{"compound": "Hf4NbN4", "space_group": "I4/m", "method": "DFT-r2SCAN", "calculated band gap [eV]": 0.00}
{"compound": "ordered GeTe0.5S0.5", "space_group": "P21/m", "method": "G0W0 with spin-orbit coupling", "calculated band gap [eV]": 0.93}